Task: estimate the DFT (r2SCAN) result for SrDy2Al2O7 in I4/mmm.
Answer: electron Fröhlich coupling constant 2.46, electron polaron stabilization energy 165 meV, electron effective mass including polaronic renormalisation 0.94 mₑ, valence-band Fröhlich constant 4.08, binding energy of the hole polaron 276 meV and averaged LO-phonon energy E_LO 64 meV